First-principles data

According to DFT (r2SCAN), the LiBeBO₃(010) surface (P2₁/c, monoclinic) has a surface formation energy of 0.2 J/m2.
At the r²SCAN+rVV10 level, the BaAs₂(021) surface (Pc, monoclinic) (remark: may be polar) shows a surface formation energy of 0.6 J/m2.
At the DFT (r2SCAN) level, the (100) surface of Sr5Hg2 (C2/c) shows a surface formation energy of 0.4 J/m2.
At the DFT (r2SCAN) level, the BiAl(BO₃)₂(111) surface (C2, monoclinic) shows a surface formation energy of 0.9 J/m2.
According to DFT (r2SCAN), the (111) surface of CaAgPO4 (Cmcm) (remark: may be polar) has a surface formation energy of 1.1 J/m2.
According to DFT (r2SCAN), the B2 cadmium oxide(210) surface (remark: perhaps lowered by a distortion) has a surface formation energy of 0.7 J/m2. In experiments on CdO (Fm-3m), the mean surface energy is 0.5 J/m² (rough surface enthalpy from heat of dissolution of powder, heat of solution calorimetry).
According to r²SCAN+rVV10, the defect chalcopyrite manganese gallium selenide(103) surface has a surface formation energy of 0.7 J/m2.
At the r²SCAN+rVV10 level, the RbAg₂AsS₄(031) surface (I222, orthorhombic) shows a surface formation energy of 0.4 J/m2.